Calculated properties

Formula & Symmetry & System & Theory & Remark & Result \\
\hline
orthorhombic KNa$_{2}$FeO$_{3}$ & Pnma & (110) surface, KFeO termination above Na$_{4}$O$_{4}$ & r2SCAN+U & - & filled surface-state position with respect to the VB maximum 0.39 eV; unoccupied surface-state position below the conduction band edge 1.57 eV; mean in-plane tensile surface stress 0.1 N/m \\
α-Al2O3 & R-3c & C on Al's site next to Y on Al's site & HSE06 hybrid DFT & the host may rearrange around C_Al–Y_Al(+3) & binding energy for C$_{\mathrm{Al}}^{2+}$ + Y$_{\mathrm{Al}}^{+}$ → (C$_{\mathrm{Al}}$–Y$_{\mathrm{Al}}$)$^{3+}$ (positive means attraction) 0.48 eV \\
MnCoGe & P3m1 & dilute Hf solute & r2SCAN meta-GGA & it replaces Mn & E$_{sol}$ at the solubility limit 0.75 eV; solute misfit volume 6.8 Å³ per solute atom \\
cubic HoH$_{2}$ (holmium dihydride) & Fm-3m & (111) surface, H termination above Ho & r2SCAN meta-GGA & - & surface energy 0.88 J/m^2 \\